Simulation summary

## amorphous phase of In-Ga-Zn-O with 3:2:1 cation stoichiometry, In atom (bonded to 5 O at 2.07 to 2.30 Å) (the highest in coupling of 3 such), defect-free, quenched sample 3
LAK on r2SCAN geometries results
remark: such values missed their lab check, which had only other elements; a learned potential made the glass
quadrupole coupling constant C_Q of ¹¹⁵In: 243 MHz

## amorphous ternary oxide containing indium and gallium in a mole ratio of 3 to 1, In atom (bonded to 5 O; 3.91 Å from the defect) at interstitial H (charge +1; as a hydroxyl; nearest metals In at 2.4 Å, In at 2.6 Å, In at 2.6 Å, In at 2.8 Å and In at 2.9 Å)
HSE06 on r2SCAN geometries results
remark: such values missed their lab check, which had only other elements; a learned potential made the glass
quadrupole coupling constant C_Q of ¹¹⁵In: 269 MHz